First-principles data

Q: What does r2SCAN+rVV10 give for SnAsSe3 (P63mc)?
A: The colour CIELAB (L*) is 78, the colour CIELAB (a*) is 0.00, the colour CIELAB (b*) is 2 and the colour CIELAB (C*) is 2.

Q: What does r²SCAN give for Ag1 Mg1 Y1 (P-62m, No. 189)?
A: The colour CIELAB (L*) is 85, the colour CIELAB (a*) is 1, the colour CIELAB (b*) is 7 and the colour CIELAB (C*) is 7.

Task: estimate the r²SCAN result for Au2 Ti1 Zn6 (C2/m, No. 12).
Answer: colour CIELAB (L*) 83, colour CIELAB (a*) -3, colour CIELAB (b*) 2 and colour CIELAB (C*) 3

Task: estimate the r²SCAN result for Ag1 As4 La2 Ni3 (P-4m2, No. 115).
Answer: colour CIELAB (L*) 74, colour CIELAB (a*) -3, colour CIELAB (b*) 4 and colour CIELAB (C*) 5

Task: estimate the r²SCAN result for YSc2Se4 (P2/m).
Answer: colour CIELAB (L*) 53, colour CIELAB (a*) -4, colour CIELAB (b*) -13 and colour CIELAB (C*) 14

Q: What does r²SCAN give for Ge6 Nb1 Ta2 (C222, No. 21)?
A: The colour CIELAB (L*) is 81, the colour CIELAB (a*) is -1, the colour CIELAB (b*) is 1 and the colour CIELAB (C*) is 1.

Q: What does r²SCAN give for Si2 Zr1 (Fddd, No. 70)?
A: The colour CIELAB (L*) is 78, the colour CIELAB (a*) is 0.00, the colour CIELAB (b*) is 2 and the colour CIELAB (C*) is 2.

Q: What does r²SCAN give for Ag3 Li1 O6 Ru2 (C2/m, No. 12)?
A: The colour CIELAB (L*) is 64, the colour CIELAB (a*) is 1, the colour CIELAB (b*) is -1 and the colour CIELAB (C*) is 2.

Task: estimate the r2SCAN+rVV10 result for La6 N1 S2 Se3 (C2/m, No. 12).
Answer: colour CIELAB (L*) 46, colour CIELAB (a*) 30, colour CIELAB (b*) 1 and colour CIELAB (C*) 30

Task: estimate the r²SCAN result for Al2 Ga1 Sc3 (P4/mmm, No. 123).
Answer: colour CIELAB (L*) 82, colour CIELAB (a*) 0.00, colour CIELAB (b*) 4 and colour CIELAB (C*) 4

Q: What does r²SCAN give for L21 Ru2VGe?
A: The colour CIELAB (L*) is 80, the colour CIELAB (a*) is -1, the colour CIELAB (b*) is -1 and the colour CIELAB (C*) is 2.

Q: What does r²SCAN give for PtGaSi (F-43m)?
A: The colour CIELAB (L*) is 75, the colour CIELAB (a*) is 4, the colour CIELAB (b*) is 11 and the colour CIELAB (C*) is 11.

Task: estimate the r²SCAN result for Al3 Ca1 (R-3m, No. 166).
Answer: colour CIELAB (L*) 85, colour CIELAB (a*) 1, colour CIELAB (b*) 1 and colour CIELAB (C*) 1

Task: estimate the r²SCAN result for Al1 Pd3 (I4/mcm, No. 140).
Answer: colour CIELAB (L*) 82, colour CIELAB (a*) -3, colour CIELAB (b*) 1 and colour CIELAB (C*) 4

Task: estimate the r²SCAN result for Al1 Cu2 Ga1 Ni2 Zr2 (P-4m2, No. 115).
Answer: colour CIELAB (L*) 71, colour CIELAB (a*) 6, colour CIELAB (b*) -3 and colour CIELAB (C*) 7

Q: What does r²SCAN give for Cu1 Pd1 Y2 (P2_1/m, No. 11)?
A: The colour CIELAB (L*) is 78, the colour CIELAB (a*) is -2, the colour CIELAB (b*) is 12 and the colour CIELAB (C*) is 12.